Computed values

When an O atom (bonded to 1 In, 1 Ga and 2 Zn at 1.95 to 2.22 Å) in amorphous InGaZnO4 (cooled at 3 K/ps) (defect-free, quenched sample 3) is calculated with HSE06 on r2SCAN geometries (remark: such values missed their lab check; a learned potential made the glass), the quadrupole coupling C_Q of ¹⁷O is 3.33 MHz.